Simulation summary

formula & symmetry & system & functional & remark & result \\
\hline
tetragonal Cu2CaSr3Sb2 & P-4m2 & - & r2SCAN & - & bulk modulus 39 GPa \\
CeNiZn & P-62m & neutral Ni vacancy (6-fold site), 27-atom cell & r2SCAN & - & density of states within about 0.4 eV of the Fermi level 1.913 states/eV per atom \\
monoclinic ZnPt3Ti2 & C2/m & - & PBEsol+DMFT & - & largest lasting moment of a d shell in the paramagnet 0.497 μB; largest instantaneous moment of a d shell 1.647 μB; mass enhancement of the quasiparticles 1.337 \\
orthorhombic AlGa3P3Sb & Pmm2 & Vac(Ga)[0] (site 1 of 3), 32-atom cell, chemical potentials of the pure elements & r2SCAN+D4 & doubtful & formation energy 2.64 eV \\
orthorhombic Fe2SrNAs & Cmcm & - & PBEsol & - & density of states within about 0.4 eV of the Fermi level 0.740 states/eV per atom \\
rhombohedral CuAg6(11-20) surface & R-3 & t_film = 3.7 Å & HSE06 & - & calculated band gap 0.00 eV \\
tetragonal ZnBaSe2(101) surface & P42/m & t_film = 8.5 Å & r2SCAN+SOC & doubtful: it includes the strain energy of another functional's geometry & surface energy 0.32 J/m² \\
tetragonal Sc2Ge(001) surface & P4/nmm & t_film = 22.3 Å & r2SCAN & - & mean distance to the nearest neighbour 2.852 Å; distance between the film's outermost nuclei 19.99 Å; shortest distance between two atoms 2.797 Å \\
6R-TaSe2 & R3m & - & PBEsol & - & density of states within about 0.4 eV of the Fermi level 0.564 states/eV per atom \\
γ-TiAl & P4/mmm & Ru substituting for Ti, 12.5% Ru & r2SCAN-L & - & density of states within about 0.4 eV of the Fermi level 0.840 states/eV per atom \\
rhombohedral Al7P2AsSb4 & R3m & Ge(Sb) (site 1 of 4), sublattice concentration 1/16 & r2SCAN & - & substitution energy 0.75 eV \\
cubic ZnNiY2 & Fm-3m & - & MS1 & doubtful: it includes the strain energy of another functional's geometry & formation energy -0.34 eV per atom \\
monoclinic AlIn2ScO6 & C2/m & N(O) (3-fold site), sublattice concentration 1/24 & r2SCAN & - & substitution energy 4.70 eV \\
Sc2TiAs3 & I4/mmm & - & SevenNet-0 (machine-learned potential) & - & volume 19.4 Å³ per atom \\
Ni2Fe & - & slab model of the (001) surface, ~9 Å thick & r2SCAN & - & work function 4.74 eV \\
Sc2InF7 & Cmmm & Zr substituting for Sc, 1 in 8 & r2SCAN+rVV10 & - & net spin moment of the cell 0.999 μB; largest spin moment on one atom 0.395 μB \\
Cs3KTa3BiO12 & R-3m & - & r2SCAN & - & volume 14.1 Å³ per atom \\
tetragonal Cu2Au3Ge(110) surface & P4/mmm & t_film = 4.4 Å & r2SCAN & - & mean distance to the nearest neighbour 2.584 Å; distance between the film's outermost nuclei 2.998 Å; shortest distance between two atoms 2.561 Å \\
Mg2Pt3Pd8 & P-1 & neutral Mg vacancy, 26-atom cell & r2SCAN+SOC & - & density of states within about 0.4 eV of the Fermi level 1.110 states/eV per atom \\
zircon-type ScVO4 & I41/amd & - & TM & - & formation energy -2.95 eV per atom \\
MgMnGe & P4/nmm & - & r2SCAN+rVV10 & - & net magnetic moment 0.86 μB per atom \\
monoclinic NbTa11 & C2/m & Vac(Ta)[0] (site 2 of 5), 36-atom cell, Ta-rich growth conditions & r2SCAN & - & formation energy 3.21 eV \\
tetragonal Nb6Ta & I4/mmm & Vac(Ta)[0], 35-atom cell, Ta-rich growth conditions & HSE06 & doubtful: it includes the strain energy of another functional's geometry & formation energy 2.97 eV \\
rhombohedral AuNiPd2(11-20) surface & R-3m & t_film = 6.9 Å & HSE06 & - & calculated band gap 0.00 eV \\